First-principles data

crystal	symmetry	functional	result
Ba4InReO8	Cmmm	DFT-r2SCAN	Re NQCC (absolute value) 1243 MHz; maximum rhenium nuclear quadrupole resonance (NQR) frequency 362 MHz
orthorhombic TmNiGa intermetallic	Pnma, #62	DFT-r2SCAN	Ga NQCC (absolute value) 25.4 MHz; maximum gallium nuclear quadrupole resonance (NQR) frequency 12.7 MHz
tetragonal Y$_5$Sc$_4$Ga$_4$ intermetallic	I4/m, #87	DFT-r2SCAN	Ga NQCC (absolute value) 11.7 MHz; maximum gallium nuclear quadrupole resonance (NQR) frequency 6.26 MHz
orthorhombic Ti$_2$IrZn$_2$ intermetallic	Cmmm, #65	DFT-r2SCAN	Zn NQCC (absolute value) 24.4 MHz; maximum zinc nuclear quadrupole resonance (NQR) frequency 7.17 MHz
rhombohedral ZrTiNi$_2$ intermetallic	R$\bar{3}$m, #166	DFT-r2SCAN	Ti NQCC (absolute value) 46.9 MHz; maximum titanium nuclear quadrupole resonance (NQR) frequency 10.1 MHz; zz component of the Ni electric-field-gradient tensor in its principal axis system 1.72 ×10²¹ V/m²; asymmetry parameter of the electric field gradient at Ni 0.00; Ni NQCC (absolute value) 6.72 MHz; maximum nickel nuclear quadrupole resonance (NQR) frequency 3.36 MHz
Ca2La4Sb3N2	I4/mmm	r²SCAN+rVV10	La NQCC (absolute value) 124 MHz; maximum lanthanum nuclear quadrupole resonance (NQR) frequency 26.0 MHz; zz component of the N electric-field-gradient tensor in its principal axis system 1.77 ×10²¹ V/m²; asymmetry parameter of the electric field gradient at N 0.00; N NQCC (absolute value) 0.872 MHz; maximum nitrogen nuclear quadrupole resonance (NQR) frequency 0.654 MHz
tetragonal LaCo$_4$Ga$_8$ intermetallic	I4/mmm, #139	DFT-r2SCAN	Co NQCC (absolute value) 14.8 MHz; maximum cobalt nuclear quadrupole resonance (NQR) frequency 3.11 MHz
Sc2ZrAlO	P4/mmm	DFT-r2SCAN	Zr NQCC (absolute value) 3.58 MHz; maximum zirconium nuclear quadrupole resonance (NQR) frequency 1.07 MHz; zz component of the Al electric-field-gradient tensor in its principal axis system 0.77 ×10²¹ V/m²; asymmetry parameter of the electric field gradient at Al 0.00; Al NQCC (absolute value) 2.72 MHz; maximum aluminum nuclear quadrupole resonance (NQR) frequency 0.815 MHz